First-principles data

Q: What does LDA give for Mn3Ir in No. 194 (compare: elements)?
A: The LDA equilibrium volume is 11.02 Å³ per atom, the E_f (LDA) is -0.158 eV atom⁻¹ and the largest magnetic moment on any atom from DFT-LDA is 0.00 μB.

Q: What does LDA give for TiSn2O4 in P42/mbc (compare: mixture)?
A: The LDA equilibrium volume is 14.68 Å³ per atom and the E_f (LDA) is -2.312 eV atom⁻¹.